ScHCp2 adsorbed on Al/Sc-terminated Al3Sc(111) by rev-vdW-DF2 → Sc-H bond length of the adsorbed species 2.05 angstrom